{"compound": "MnSnSe4", "system": "neutral Se vacancy (next to 1 Mn and 2 Sn) in a sheet, 36-atom cell", "method": "HSE", "remark": "doubtful", "net spin moment of the cell [μB]": 18.02}
{"compound": "delafossite AgInO2", "space_group": "R-3m", "system": "Ru substituting for Ag, 1 in 7", "method": "rVV10", "net spin moment of the cell [μB]": 3.075, "largest spin moment on one atom [μB]": 2.361}
{"compound": "B3 AlAs", "system": "Sn_Al defect, 12.5% Sn doping", "method": "r²SCAN", "remark": "doubtful", "net spin moment of the cell [μB]": 0.306, "largest spin moment on one atom [μB]": 0.037}
{"compound": "Sc3GaO6", "space_group": "R-3", "system": "Cd substituting for Sc, 1 in 12", "method": "r²SCAN", "net spin moment of the cell [μB]": 1, "largest spin moment on one atom [μB]": 0.266}
{"compound": "monoclinic Ag2KRb3Sb2", "space_group": "Pm", "system": "Te_Sb defect (site 2 of 2), 1-in-8 replacement", "method": "GGA-PBEsol", "remark": "doubtful", "net spin moment of the cell [μB]": 0.121, "largest spin moment on one atom [μB]": 0.004}
{"compound": "zinc-blende SiC", "system": "vanadium replacing silicon, 12.5% V doping", "method": "LDA", "net spin moment of the cell [μB]": 0.998, "largest spin moment on one atom [μB]": 0.812}
{"compound": "pseudowollastonite-type SrSiO3", "system": "Nb_Si defect (site 2 of 2), 1-in-6 replacement", "method": "PBEsol+U", "net spin moment of the cell [μB]": 1, "largest spin moment on one atom [μB]": 0.744}
{"compound": "cubic KCsSiH6", "space_group": "F-43m", "system": "Sb_Si defect, 1-in-8 replacement", "method": "r²SCAN+D3(BJ)-ATM", "remark": "doubtful: the moment doesn't fit the electron count, so bands are partly filled on this k-mesh", "net spin moment of the cell [μB]": 0.750, "largest spin moment on one atom [μB]": 0.070}
{"compound": "trigonal Zn3HgCd2Se6", "space_group": "P3m1", "system": "neutral H_i defect, periodic cell with 36 atoms", "method": "r²SCAN", "remark": "doubtful: the moment doesn't fit the electron count, so bands are partly filled on this k-mesh", "net spin moment of the cell [μB]": 0.778, "largest spin moment on one atom [μB]": 0.126}
{"compound": "rhombohedral TiMnF6", "space_group": "R-3", "system": "neutral Ti_i defect, periodic cell with 32 atoms", "method": "GGA-PBEsol", "net spin moment of the cell [μB]": 22, "largest spin moment on one atom [μB]": 4.312}
{"compound": "monoclinic CaRb2Br4", "space_group": "C2/m", "system": "S_Br defect (next to 2 Ca), 1-in-20 replacement", "method": "GGA-PBEsol", "net spin moment of the cell [μB]": 1}
{"compound": "β-CaB2H8", "space_group": "P42/m", "system": "Y_Ca defect, 1-in-4 replacement", "method": "LDA", "net spin moment of the cell [μB]": 0.986, "largest spin moment on one atom [μB]": 0.324}
{"compound": "tetragonal GeSi4", "space_group": "I-4m2", "system": "neutral v_Si defect (site 2 of 5), periodic cell with 50 atoms", "method": "r²SCAN", "net spin moment of the cell [μB]": 1.997, "largest spin moment on one atom [μB]": 0.139}
{"compound": "tetragonal LiRbTe", "space_group": "P4/nmm", "system": "neutral H_i defect, periodic cell with 48 atoms", "method": "PBEsol+SOC", "net spin moment of the cell [μB]": 0.973, "largest orbital moment on one atom, in size [μB]": 0.005}
{"compound": "monoclinic ZnBa2O3", "space_group": "C2/c", "system": "Bi_Zn defect, 1-in-4 replacement", "method": "GGA-PBEsol", "net spin moment of the cell [μB]": 1, "largest spin moment on one atom [μB]": 0.108}
{"compound": "cubic CuBC4N4", "space_group": "P-43m", "system": "Re_Cu defect, 1-in-4 replacement", "method": "r²SCAN", "net spin moment of the cell [μB]": 2}
{"compound": "trigonal Eu2H3Br", "space_group": "P-3m1", "system": "neutral He_i defect, periodic cell with 24 atoms", "method": "GGA-PBEsol", "net spin moment of the cell [μB]": 56, "largest spin moment on one atom [μB]": 6.633}
{"compound": "tetragonal WCaO4", "space_group": "I41/a", "system": "Bi_Ca defect, 12.5% Bi doping", "method": "r²SCAN", "net spin moment of the cell [μB]": 1, "largest spin moment on one atom [μB]": 0.176}
{"compound": "stannite-type CdCu2GeTe4", "system": "Co_Cu defect, 1-in-8 replacement", "method": "r²SCAN", "remark": "doubtful: the moment doesn't fit the electron count, so bands are partly filled on this k-mesh", "net spin moment of the cell [μB]": 2.37, "largest spin moment on one atom [μB]": 2.119}
{"compound": "BaBOF3", "space_group": "P21/c", "system": "S substituting for F (site 1 of 3), 1 in 24", "method": "GGA-PBEsol", "remark": "doubtful: the cell isn't fully relaxed", "net spin moment of the cell [μB]": 1, "largest spin moment on one atom [μB]": 0.414}
{"compound": "Al4CO4", "space_group": "Cmc21", "system": "Pb substituting for Al (site 3 of 3), 3.12% Pb", "method": "r²SCAN", "remark": "doubtful: the cell isn't fully relaxed", "net spin moment of the cell [μB]": 1, "largest spin moment on one atom [μB]": 0.314}
{"compound": "BaTa2O6", "space_group": "P4/mmm", "system": "neutral O vacancy (4-fold site), 36-atom cell", "method": "r²SCAN+rVV10", "remark": "doubtful: the moment doesn't fit the electron count, so bands are partly filled on this k-mesh", "net spin moment of the cell [μB]": 1.482, "largest spin moment on one atom [μB]": 0.128}
{"compound": "orthorhombic La2SrO4", "space_group": "Cmcm", "system": "Ba_La defect, 25% Ba doping", "method": "PBEsol+SOC", "net spin moment of the cell [μB]": 0.975, "largest spin moment on one atom [μB]": 0.357, "largest orbital moment on one atom, in size [μB]": 0.007}
{"compound": "tetragonal Pd6PtCr", "space_group": "P4/mmm", "system": "Ga_Pt defect, 1-in-4 replacement", "method": "GGA-PBEsol", "remark": "doubtful", "net spin moment of the cell [μB]": 9.018}